Calculated properties

At the HSE06 level, near-interfacial In_i defect in an a-Al₂O₃/a-InGa₃Zn₂O₈ stack (4.9 Å into the amorphous Al2O3 from interface 2, bonded to 5 O at charge +3, bonded to 2 O at charge +1) (remark: one site in one model; one charge is only metastable; includes a wider rearrangement of the stack; the defect moves or rebonds away from this site; this method missed its lab check; includes rebonding) shows an ε_vert(+2→+3) − E_VBM(a-InGa₃Zn₂O₈) of 1.10 eV, a reorganization energy in the final charge state, q = +2 → +3 of 2.08 eV and a configuration coordinate displacement ΔQ for the +3/+2 transition of 11.6 amu^½ Å.